Calculated properties

formula & case & method & remark & lower limit of log10 of the uptake rate on Ru(0001) over that on HfO2 (150 °C) & lower limit of log10 of the uptake rate on Ru(0001) over that on HfO2 (250 °C) & upper limit of log10 of the uptake rate on Ru(0001) over that on HfO2 (150 °C) & upper limit of log10 of the uptake rate on Ru(0001) over that on HfO2 (250 °C) \\
\hline
clean Ru(0001) compared with amorphous HfO₂ with an OH density of 6.7 nm⁻² & initial uptake of tricarbonyl(trimethylenemethane)ruthenium after the inhibitor butylphosphonic acid (100 Pa; a layer with a one-molecule gap in each cell wherever it stays), precursor at 10 Pa & transition-state theory on r2SCAN+rVV10 (no better than guessing on published processes) & this method missed its lab check on sticking probabilities; first steps on ideal surfaces, not a film's selectivity; one patch of a glass that a learned potential made; the limits are for a further step that takes 1 s or no time; this approach missed its lab check on selectivity; uptake on HfO2 may be too high; uptake on Ru(0001) is rough & -12.0 & -9.6 & -9.2 & -4.9 \\